Computed values

BF3 on fully dehydroxylated α-quartz SiO2(0001), closed by siloxane bridges, coverage 0.70 per nm², intact by r2SCAN+rVV10 (remark: not checked against measurements) → adsorption energy E_ads (negative = exothermic) -0.31 eV
AsH3 adsorbed on Si(100)-(2×1), with one F on each dimer atom, coverage 0.85 per nm², intact by ωB97M-V//r2SCAN+rVV10 (remark: not checked against measurements) → adsorption energy E_ads (negative = exothermic) -0.32 eV